5-layer stack of WS2 in AbA BcB CaC AcA CaC stacking, stacking listed bottom to top, anions in uppercase by HSE06 on r2SCAN+rVV10 geometries (remark: not checked against measurements) -> E_CBM(K) − E_vac (top side) -3.898 eV, layer 1 character of the conduction-band minimum (bottom layer = 1) 100 %, layer 2 character of the conduction-band minimum (bottom layer = 1) 0.00 %, layer 3 character of the conduction-band minimum (bottom layer = 1) 0.00 %, layer 4 character of the conduction-band minimum (bottom layer = 1) 0.00 %, layer 5 character of the conduction-band minimum (bottom layer = 1) 0.00 %
5-layer stack of WSe2 in AbA BcB CaC AcA CbC stacking, stacking listed bottom to top, anions in uppercase by HSE06 on r2SCAN+rVV10 geometries (remark: not checked against measurements) -> CBM energy at 0.53 of the distance from Γ to K, referenced to the top-surface vacuum level -3.670 eV, layer 1 character of the conduction-band minimum (bottom layer = 1) 16 %, layer 2 character of the conduction-band minimum (bottom layer = 1) 30 %, layer 3 character of the conduction-band minimum (bottom layer = 1) 30 %, layer 4 character of the conduction-band minimum (bottom layer = 1) 20 %, layer 5 character of the conduction-band minimum (bottom layer = 1) 4 %